DFT results

zirconium nickel germanide (Zr<sub>6</sub>Ni<sub>16</sub>Ge<sub>7</sub>) (space group Fm-3m) | r²SCAN | colour CIELAB (L*): 78 | colour CIELAB (a*): 1 | colour CIELAB (b*): 5 | colour CIELAB (C*): 5